Task: estimate the r²SCAN+D3(BJ) result for VTi$_{3}$C$_{2}$P$_{2}$ in P-3m1.
Answer: electronic density of states near the Fermi level (within about 0.4 eV) 0.421 states/eV per atom

Task: estimate the r2SCAN result for fcc neptunium dihydride (biaxially strained by +1.6% in the (001) plane) (remark: not the ground state; doubtful: the cells may be in different spin or electronic states, so their differences needn't come from the stated change).
Answer: energy difference ΔE with respect to the unstrained lattice -1.434 meV/atom and average in-plane normal stress (+ tensile, − compressive) 0.580 GPa

Q: What does LDA give for K2NiF4-type calcium orthogermanate (biaxially strained by +0.75% in the (100) plane)?
A: The conduction-band effective mass is 0.42 m0.

Q: What does r2SCAN give for BaCd2Al in Cmcm (remark: doubtful: it includes the strain energy of another functional's geometry)?
A: The ΔH$_{f}$ is -0.24 eV per atom.